Simulation summary

compound  case  theory  remark  mean static k value at fixed strain  lowest principal clamped static permittivity ε^S  middle eigenvalue of the static dielectric tensor at fixed strain  highest principal static k value at fixed strain
tetragonal (P42/nmc) HfO₂ co-doped with 3.12 at.% Al and 3.12 at.% V (cation basis)  cell and ions relaxed to zero stress, single Hf₃₀AlVO₆₄ SQS cell  r2SCAN+rVV10  this method missed its lab check; the tetragonal cell is distorted, and is tetragonal only on average  43.5  19.5  49.7  61.2